DFT results

Crystal, Symmetry, Theory, Formation energy [eV/atom]
Hf₂ZrNbO₈, "P4̄m2, No. 115", SevenNet-l3i5 (machine-learned potential), -3.1
NbV₃O₈, "Pmmm, No. 47", DFT-PBEsol, -2.5